| Compound | Symmetry | Case | Method | Remark | Result | expt. |
|---|---|---|---|---|---|---|
| CdGeNa$_{2}$O$_{4}$ | Pc | - | DFT-r2SCAN | - | density 4.21 g/cc; decomposition energy ΔE$_{d}$ (compound minus competing phases) 0 meV atom⁻¹; cohesive energy (E$_{coh}$) 4.08 eV/atom | - |
| Pd$_{27}$Rh$_{3}$Y$_{10}$ | I4/m | - | DFT-r2SCAN | the magnetic order is undecided | site magnetic moment (max.) 0.75 μB; spontaneous magnetization 0.05 T; abs((N_↑ − N_↓)/(N_↑ + N_↓)) at E$_{F}$ 25 %; lowest energy among non-FM spin configurations, referenced to FM 0.0 meV per magnetic atom | - |
| CdHgIn$_{4}$Se$_{8}$ | F$\bar{4}$3m | temperature: 300, doping: 20 | r2SCAN with spin-orbit coupling | - | doping-optimized n-type power factor at 300 K for a 10 fs scattering time 0.8 μW/(cm K²); (S²σ)_max for electron doping along the highest-PF axis (CRTA, τ = 10 fs, T = 300 K) 0.8 μW/(cm K²); p-type conductivity mass at 300 K and a doping level of 10²⁰ cm⁻³ 1.36 m0; maximum p-type power factor at 300 K (τ = 10 fs) 28.0 μW/(cm K²); maximum p-type power factor along the best axis at 300 K (τ = 10 fs) 28.0 μW/(cm K²) | - |
| HLiPd | P4/mmm | - | r2SCAN+rVV10 | - | average volume per atom 10.0 A^3/atom | - |
| CsCuHfS$_{4}$Zn | Ama2 | - | r2SCAN+rVV10 | - | density 4.53 g/cc; decomposition energy ΔE$_{d}$ (compound minus competing phases) 146 meV atom⁻¹; cohesive energy (E$_{coh}$) 4.43 eV/atom | - |
| Lu5Pd2Au | P4/ncc | - | DFT-r2SCAN | - | density 11.56 g/cc; decomposition energy ΔE$_{d}$ (compound minus competing phases) 26 meV atom⁻¹; cohesive energy (E$_{coh}$) 4.88 eV/atom; DOS at E$_{F}$ 0.83 per eV per atom | - |
| Cd$_{12}$GeHg$_{5}$S$_{12}$Se$_{6}$(011) surface | P1 | - | r2SCAN+rVV10 | - | E$_{surf}$ 0.36 J/m^2 | - |
| BeCuTe$_{2}$ | I$\bar{4}$2d | - | optB86b-vdW | - | density 5.73 g/cc; decomposition energy ΔE$_{d}$ (compound minus competing phases) 67 meV atom⁻¹; DOS at E$_{F}$ 0.71 per eV per atom | - |
| N$_{5}$Ta$_{4}$Ti | P$\bar{6}$2m | - | DFT-r2SCAN | - | total magnetic moment per atom 0.00 μB/atom | - |
| CaGdLuO4 | Pnma | - | DFT-r2SCAN | - | enthalpy of formation -3.58 eV/atom | - |
| AuTi2(PO4)3 | R-3c | - | DFT-HSE06 | - | enthalpy of formation -2.41 eV/atom | - |
| laurionite-type BaHIO | - | - | r2SCAN+rVV10 | - | enthalpy of formation -2.10 eV/atom | - |
| wollastonite (CaSiO3) | P-1 | - | DFT-HSE06 | - | calculated min. direct gap 6.81 eV; density 2.89 g/cc; decomposition energy ΔE$_{d}$ (compound minus competing phases) -26 meV atom⁻¹ | density = 2.909 g/cm³ (wollastonite, at STP) |
| CdCu$_{2}$Ge$_{3}$S$_{8}$ | P1 | - | DFT-HSE06 | - | calculated min. direct gap 1.91 eV; bandgap calculated with spin–orbit coupling (SOC) 1.91 eV | - |
| GeOSi$_{3}$(11$\bar{2}$0) surface | P3 | - | DFT-r2SCAN | may be polar | E$_{surf}$ 1.36 J/m^2 | - |
| AlAuS$_{4}$Zn$_{2}$ | R$\bar{3}$m | - | DFT-r2SCAN | - | density 5.07 g/cc; decomposition energy ΔE$_{d}$ (compound minus competing phases) 31 meV atom⁻¹; cohesive energy (E$_{coh}$) 3.61 eV/atom | - |
| Ba6Sn5O16 | I4/mmm | - | DFT-r2SCAN | - | total magnetic moment per atom 0.00 μB/atom | - |
| Mo$_{13}$PdS$_{26}$ | R3 | - | r2SCAN+rVV10 | - | total magnetic moment per atom 0.00 μB/atom | - |
| As$_{4}$In$_{2}$SiZn | I$\bar{4}$ | - | DFT-r2SCAN | - | bulk modulus B$_{0}$ 66 GPa | - |
| Y4GaTe3 | I-43m | - | DFT-r2SCAN | - | average volume per atom 28.9 A^3/atom | - |
| Na3Hf3W8N16 | P-3m1 | - | r2SCAN+rVV10 | - | total magnetic moment per atom 0.00 μB/atom | - |
| NiP$_{2}$Zr$_{3}$ | Pnma | - | DFT-r2SCAN | - | particle elongation (Gibbs–Wulff construction) 1.04; flatness of the equilibrium crystal habit 1.07; surface area fraction of the dominant form on the equilibrium crystal shape 33 %; Wulff-averaged surface energy 1.82 J/m^2; ΔE$_{f}$ (5 nm particle) -0.999 eV/atom; Wulff crystal sphericity 0.94 | - |
| TaWGaB2 | Pmmn | - | DFT-r2SCAN | - | bulk modulus B$_{0}$ 265 GPa | - |
| Al3BO6 | Pnma | - | DFT-r2SCAN | - | average volume per atom 8.2 A^3/atom | - |
| GeSbTi(001) surface | P4/nmm | slab: large | BEEF-vdW, on RPBE's structures | - | energy of adsorption E$_{ad}$ of chlorine at the BEEF-vdW level -0.68 eV | - |
| Cs$_{2}$IO$_{12}$Ta$_{3}$ | P4$_{3}$32 | - | DFT-r2SCAN | - | density 6.67 g/cc; decomposition energy ΔE$_{d}$ (compound minus competing phases) -54 meV atom⁻¹; cohesive energy (E$_{coh}$) 5.73 eV/atom | - |
| Mn4Pd9In3 | I4/mmm | - | DFT-r2SCAN | - | bulk modulus B$_{0}$ 143 GPa | - |
| B2 MoTa(111) surface | - | - | DFT-r2SCAN | - | E$_{surf}$ 3.30 J/m^2 | - |
| Be$_{12}$C$_{5}$MgN$_{2}$ | I$\bar{4}$m2 | interstitial H | the study of a defect (r2SCAN+rVV10, against HSE06's band edges) | - | formation energy of the defect with the Fermi level at mid-gap, under growth conditions that favour it 2.22 eV | - |
| KS$_{14}$TaW$_{6}$ | P$\bar{6}$ | - | r2SCAN+rVV10 | - | bulk modulus B$_{0}$ 37 GPa | - |
| CaO$_{8}$V$_{3}$ | C2/m | - | DFT-HSE06 | - | calculated band gap 2.45 eV | - |
| CaSe$_{5}$Si$_{2}$ | Cmce | - | DFT-r2SCAN | - | average volume per atom 28.8 A^3/atom | - |